Simulation summary

Task: estimate the r²SCAN+rVV10 result for R-3c Al2O3(0001) on P4/nmm LaCuOS(101).
Answer: work of separation per unit area 1.80 J/m², minimum distance across the interface d_min 1.75 Å and dipole potential step across the interface 0.0418 eV

Q: What does r²SCAN+rVV10 give for Xe(110) (Fm-3m) deposited on Sr2B2O5(001) (P2_1/c)?
A: The work of separation per unit area is 0.152 J/m², the minimum distance across the interface d_min is 3.52 Å and the dipole potential step across the interface is -0.100 eV.

Task: estimate the r²SCAN+rVV10 result for I4/mmm OsAl2(101) on C2/m Ga2O3(100).
Answer: work of separation per unit area 1.94 J/m², minimum distance across the interface d_min 1.78 Å and dipole potential step across the interface -0.0337 eV

Task: estimate the r²SCAN+rVV10 result for HfN(100) (Fm-3m) deposited on ZrSe2(0001) (P-3m1), lattice match 2 (remark: this method failed a lab check: work of separation).
Answer: work of separation per unit area 1.56 J/m²